1. Na₂MgZnSbAs [Pmm2, #25]: HSE06 (remark: doubtful: the cell and its end members may not have kept one structure) ΔE_mix vs. P4̄m2 Na₂MgZnAs₂ and P4̄m2 Na₂MgZnSb₂ 13.26 meV per atom